Computed values

Q: What does r²SCAN molecular dynamics give for a recoiling B atom in cubic BN (F-43m, cubic) (184-atom cell, T = 0 K, struck atom bound to 4 N atoms, initial momentum tilted about 3° from [100] and 53° from the direction of a bonding partner, B atom 3.6 Å forward along the recoil axis at a lateral offset of 0.2 Å) (remark: not checked against measurements; from the kinematics of one head-on collision with a free atom)?
A: The lowest H ion impact energy that can deliver the threshold recoil for any residual damage is 110 eV, the lowest He ion impact energy that can deliver the threshold recoil for any residual damage is 43.4 eV, the lowest B ion impact energy that can deliver the threshold recoil for any residual damage is 34.2 eV, the lowest F ion impact energy that can deliver the threshold recoil for any residual damage is 37.0 eV, the lowest Ar ion impact energy that can deliver the threshold recoil for any residual damage is 51.0 eV and the lowest As ion impact energy that can deliver the threshold recoil for any residual damage is 77.6 eV.